First-principles data

Q: What does r2SCAN give for Na₂La₂TiV₃O₁₂ in R32?
A: The density ρ is 5.36 g/cc, the formation energy with respect to competing phases is 33 meV/atom and the cohesion energy is 6.14 eV per atom.

Q: What does r2SCAN+rVV10 give for Ag2MgGeTe4 in I-42m?
A: The total magnetic moment per atom is 0.00 μB/atom.

Task: estimate the r2SCAN result for the barium yttrium phosphide Ba₃Y₂P₄ in Cmcm.
Answer: computed min. direct gap 0.66 eV

Q: What does r2SCAN give for the lithium iron germanide LiFeGe in F-43m?
A: The total magnetic moment per atom is 0.00 μB/atom.